First-principles data

[PBEsol] Re2W2CN (P-6m2, No. 187): bulk elastic modulus = 403 GPa
[r²SCAN+rVV10] Be4ZnTe5(118) slab (I-4m2, No. 119): surface formation energy = 0.7 J m⁻²